Simulation summary

Crystal & Symmetry & Method & Remark & ΔE$_{mix}$ vs. Cm Ga$_3$AlSeTe$_5$ and Cm Ga$_3$AlSeS$_5$ [meV per atom] \\
\hline
Ga$_3$AlSeTeS$_4$ & Cm & vdW-DF2 & doubtful: it includes the strain energy of another functional's geometry & 39.59 \\